TiN electrode on a bilayer dielectric of 1.8-nm-thick HfO2 and 0.7-nm-thick SiO2 with 3 nitrogen atom(s) in the oxygen plane by PBE => gate-source threshold voltage -0.0119 V, effective work function 4.19 eV, interfacial work of separation 6.93 J/m²
HfN/HfO2 (1.8 nm)/SiO2 (0.5 nm) with 1 Sr in the cap plane and 3 N in the oxygen plane by LDA => gate-source threshold voltage 0.723 V, log10(J_G) -5.54 A/cm², effective work function 4.92 eV, interfacial work of separation 7.07 J/m²
TiC electrode on a bilayer dielectric of 1.8-nm-thick HfO2 and 0.7-nm-thick SiO2 with 2 carbon atom(s) in the oxygen plane by PBE => gate-source threshold voltage 0.126 V, effective work function 4.33 eV, interfacial work of separation 7.20 J/m²